Ba2Mg4GaSn3 (P-4m2), +1.5% uniaxial strain along [001] by PBEsol → density of electronic states g(E) within roughly 0.2 eV on either side of the Fermi level 0.361 states/eV per atom, strain-induced change in total energy 0.799 meV atom⁻¹, σ_uniaxial (tensile > 0) 0.808 GPa
Fe5Pt4Ni (Pmmm) by HSEsol → density of electronic states g(E) within roughly 0.2 eV on either side of the Fermi level 0.405 states/eV per atom, DOS spin polarization near EF -53.35 %, maximum spin magnetic moment on a single atom 3.456 μ_B